Simulation summary

Formula	Space group	Case	Functional	Remark	Er–Si bond-stretching force constant k (3 closest Si among the neighbours of Er and of its original site) [eV/Å²]	Er–Si stretching force constant for the 4th nearest Si among the neighbors of Er and of its initial site [eV/Å²]
diamond cubic Si	Fd-3m	Er on Si's site, charge -1, Er relaxed off the site	r2SCAN meta-GGA	rough, as an atom is too loosely held to be harmonic	6.0	4.5